Calculated properties

- LiNi3AlO5 (C2/m): r²SCAN+U theoretical density 5.54 g/cm3, energy relative to the most stable decomposition products 25 meV atom⁻¹
- BeFeF4 (Cmcm): DFT (PBE) theoretical density 3.18 g/cm3, energy relative to the most stable decomposition products 53 meV atom⁻¹, E<sub>coh</sub> per atom 4.76 eV per atom
- trigonal MnSb<sub>2</sub>O<sub>6</sub> (P321, trigonal): r²SCAN+U ΔE<sub>f</sub> -1.79 eV per atom
- tetragonal ZrF<sub>4</sub> (I4/mmm, tetragonal): PBE0 ΔE<sub>f</sub> -3.82 eV per atom [expt.: ZrF4 (β, monoclinic, C2/c): formation enthalpy -456.8 kcal/mol (single crystal, 298.15 K)]
- Rb3Mo2Br9 (P63/mmc): r²SCAN+rVV10 theoretical density 4.47 g/cm3, energy relative to the most stable decomposition products -38 meV atom⁻¹, E<sub>coh</sub> per atom 3.34 eV per atom
- orthorhombic CaNaC<sub>8</sub> (Cmmm, orthorhombic): r²SCAN+rVV10 theoretical density 2.65 g/cm3, energy relative to the most stable decomposition products 95 meV atom⁻¹, E<sub>coh</sub> per atom 6.48 eV per atom, DOS(E<sub>F</sub>) 0.19 per eV per atom
- MgMoO4·H2O (P-1): DFT (PBE) ΔE<sub>f</sub> -1.90 eV per atom
- BaPbHf2O6 (R3m): DFT (PBE) net magnetic moment μ 0.00 μ_B/atom
- C15b Ni<sub>4</sub>MgY: DFT (r2SCAN) largest atom-resolved magnetic moment 0.16 μ_B, μ_0M_s 0.07 T, absolute DOS spin polarization at E<sub>F</sub> 27 %
- triclinic Co<sub>4</sub>Cs<sub>4</sub>O<sub>9</sub> (P1, triclinic): r²SCAN+U largest atom-resolved magnetic moment 2.85 μ_B, μ_0M_s 0.00 T, magnetic energy difference ΔE = E<sub>other</sub> − E<sub>FM</sub> (lowest-energy other order) -340.5 meV per magnetic atom
- tetragonal Pt<sub>2</sub>RhCr (P4/mmm, tetragonal): DFT (r2SCAN) theoretical density 15.79 g/cm3, E<sub>coh</sub> per atom 5.36 eV per atom, DOS(E<sub>F</sub>) 1.14 per eV per atom
- cubic ReSc (Pm-3m, cubic): DFT (r2SCAN) ΔE<sub>f</sub> 0.23 eV per atom
- orthorhombic Fe<sub>4</sub>Ba<sub>4</sub>O<sub>11</sub> (Cmmm, orthorhombic): r²SCAN+U volume per atom 13.3 Å3/atom
- tetragonal BaAg<sub>2</sub>KTe<sub>4</sub> (I4mm, tetragonal): DFT (r2SCAN) bulk elastic modulus 30 GPa
- Cs5AuSeI2 (P4/nmm): r²SCAN+rVV10 volume per atom 45.5 Å3/atom
- LiCo2P3O10 (P21/m): r²SCAN+U ΔE<sub>f</sub> -2.27 eV per atom